Computed values

CuBiO2 (space group P63/mmc)
functional: DFT (LDA)
remark: doubtful: the gap is so narrow that the bands may be inverted
reciprocal of the direction-averaged inverse hole effective mass: 1.470 m₀

RuPt2NiAl4 (space group Cmmm), +1% biaxial strain in the (010) plane
functional: DFT (r2SCAN)
density of states within about 0.2 eV of the Fermi energy: 0.380 states/eV per atom
strain energy per atom: 1.395 meV/atom
mean in-plane stress σ∥ (positive = tensile): 1.383 GPa